{"compound": "DyWO₄Cl", "space_group": "C2/m", "system": "300 K", "method": "DFT (r2SCAN)", "lattice thermal conductivity within one 100 nm grain (a) [W/(m K)]": 1.4, "lattice thermal conductivity within one 100 nm grain (b) [W/(m K)]": 1.4, "lattice thermal conductivity within one 100 nm grain (c) [W/(m K)]": 1.7}
{"compound": "diindium triselenide", "space_group": "Imm2", "system": "300 K", "method": "r2SCAN+rVV10", "lattice thermal conductivity within one 100 nm grain (a) [W/(m K)]": 3.4, "lattice thermal conductivity within one 100 nm grain (b) [W/(m K)]": 1.3, "lattice thermal conductivity within one 100 nm grain (c) [W/(m K)]": 1.3}
{"compound": "Nb₂NiSe₂S₄", "space_group": "C2/m", "system": "600 K", "method": "r2SCAN+rVV10", "lattice thermal conductivity within one 100 nm grain (a) [W/(m K)]": 0.74, "lattice thermal conductivity within one 100 nm grain (b) [W/(m K)]": 10, "lattice thermal conductivity within one 100 nm grain (c) [W/(m K)]": 3.0}
{"compound": "SnSiS₃", "space_group": "P2₁/c", "system": "300 K", "method": "r2SCAN+rVV10", "lattice thermal conductivity within one 100 nm grain (a) [W/(m K)]": 0.53, "lattice thermal conductivity within one 100 nm grain (b) [W/(m K)]": 0.78, "lattice thermal conductivity within one 100 nm grain (c) [W/(m K)]": 1.7}
{"compound": "Zn₄MnO₅", "space_group": "P3m1", "system": "300 K", "method": "r2SCAN+U", "lattice thermal conductivity within one 100 nm grain (a) [W/(m K)]": 16, "lattice thermal conductivity within one 100 nm grain (b) [W/(m K)]": 16, "lattice thermal conductivity within one 100 nm grain (c) [W/(m K)]": 9.9}
{"compound": "norrishite (K₀.₅Li₀.₅MnSi₂O₆)", "system": "600 K", "method": "r2SCAN+U", "lattice thermal conductivity within one 100 nm grain (a) [W/(m K)]": 4.0, "lattice thermal conductivity within one 100 nm grain (b) [W/(m K)]": 4.4, "lattice thermal conductivity within one 100 nm grain (c) [W/(m K)]": 0.71}
{"compound": "YAu2(SO4)4", "space_group": "C2/m", "system": "at 600 K", "method": "DFT (r2SCAN)", "lattice thermal conductivity within one 100 nm grain (a) [W/(m K)]": 0.94, "lattice thermal conductivity within one 100 nm grain (b) [W/(m K)]": 1.7, "lattice thermal conductivity within one 100 nm grain (c) [W/(m K)]": 0.89}
{"compound": "BaNbVO6", "space_group": "P3", "system": "at 300 K", "method": "DFT (r2SCAN)", "lattice thermal conductivity within one 100 nm grain (a) [W/(m K)]": 2.7, "lattice thermal conductivity within one 100 nm grain (b) [W/(m K)]": 2.7, "lattice thermal conductivity within one 100 nm grain (c) [W/(m K)]": 1.4}